Calculated properties

- CuGaHg₂S₄ (111̄) surface [Cm, No. 8]: r2SCAN γ_surf 0.2 J m-2